Computed values

LaFe<sub>3</sub>O<sub>4</sub> (space group Pm-3n, no. 223) by DFT-PBEsol -> magnetic moment per atom 0.89 μB per atom
ScPtCo<sub>2</sub> (space group P4/mmm, no. 123) by MN12-SX -> magnetic moment per atom 0.61 μB per atom
W2FeB2 (space group P4/mbm) by mBEEF -> magnetic moment per atom 0.40 μB per atom
Rh<sub>5</sub>Fe (space group P4/mmm, no. 123), at 5 GPa by DFT-r2SCAN (remark: not the ground state) -> magnetic moment per atom 0.53 μB per atom